With r²SCAN, we obtain for La3PTe2 in #71 a total magnetic moment per atom of 0.00 μB per atom. Calculations on IrPd8Au3Sb12 in P-31m with r²SCAN yield a total magnetic moment per atom of 0.00 μB per atom. With HSE, we obtain for Ac3FeAl2O9 in P-3m1 a total magnetic moment per atom of 0.00 μB per atom. With r2SCAN+rVV10, we obtain for Ti6PdZn in #99 a total magnetic moment per atom of 0.00 μB per atom. With r2SCAN+U+rVV10, we obtain for Cu2B2O5 in #2 a total magnetic moment per atom of 0.00 μB per atom. Calculations on ReCoAu2Al3 in #63 with r²SCAN yield a total magnetic moment per atom of 0.00 μB per atom. With r²SCAN, we obtain for Zn3Co4N5 in #119 (remark: the magnetic order is undecided) a total magnetic moment per atom of 0.00 μB per atom. Calculations on Si3SbAs2 in #12 with r2SCAN+D4 yield a total magnetic moment per atom of 0.00 μB per atom.